Calculated properties

## 4H-SiC(11-20) surface (P6_3mc, No. 186)
r2SCAN+rVV10 results
electron affinity (semilocal DFT): 3.54 eV
ionization energy (IE) calculated with a semilocal XC functional: 6.11 eV
measured: SiC (4H, P63mc): electron affinity 3.17 eV; SiC (phase not stated): ionisation energy 6.5 eV (approximate value)

## zinc indium gallium oxide ZnInGaO4 (R3m, No. 160), (11-20) surface
r2SCAN+rVV10 results
electron affinity (semilocal DFT): 4.36 eV
ionization energy (IE) calculated with a semilocal XC functional: 6.11 eV

## dolomite-type SrSn(BO3)2(10-14) surface (R-3, No. 148)
r2SCAN+rVV10 results
remark: about 0.9 eV more on a face of like energy
electron affinity (semilocal DFT): 2.37 eV
ionization energy (IE) calculated with a semilocal XC functional: 7.03 eV

## monoclinic LaTaO4(100) surface
r2SCAN+rVV10 results
electron affinity (semilocal DFT): 2.34 eV
ionization energy (IE) calculated with a semilocal XC functional: 6.30 eV

## sodium hafnium sulfide Na2HfS3 (C2/m, No. 12), (10-1) surface
r2SCAN+rVV10 results
electron affinity (semilocal DFT): 3.19 eV
ionization energy (IE) calculated with a semilocal XC functional: 5.57 eV

## Cu2CdSnTeSe3(001) surface (Cm, No. 8)
r2SCAN+rVV10 results
remark: from the mean of two faces 0.3 eV apart
electron affinity (semilocal DFT): 4.73 eV
ionization energy (IE) calculated with a semilocal XC functional: 4.83 eV

## Ag2GaAlO4 (P-3m1), (10-10) surface
r2SCAN+rVV10 results
electron affinity (semilocal DFT): 4.37 eV
ionization energy (IE) calculated with a semilocal XC functional: 5.86 eV

## Ba3CdTa2O9 (P-3m1), (01-12) surface
r2SCAN results
electron affinity (semilocal DFT): 1.66 eV
ionization energy (IE) calculated with a semilocal XC functional: 5.80 eV

## wadeite-type K2TiSi3O9(10-10) surface
r2SCAN+rVV10 results
electron affinity (semilocal DFT): 2.93 eV
ionization energy (IE) calculated with a semilocal XC functional: 6.82 eV

## tilasite (CaMg(AsO4)F), (100) surface
r2SCAN results
electron affinity (semilocal DFT): 2.74 eV
ionization energy (IE) calculated with a semilocal XC functional: 7.85 eV

## BaGe2O5(001) surface (Cmce, No. 64)
r2SCAN+rVV10 results
electron affinity (semilocal DFT): 2.24 eV
ionization energy (IE) calculated with a semilocal XC functional: 5.05 eV

## Ag2ZnGeTe3S(11-1) surface (Cm, No. 8)
r2SCAN+rVV10 results
electron affinity (semilocal DFT): 4.87 eV
ionization energy (IE) calculated with a semilocal XC functional: 5.00 eV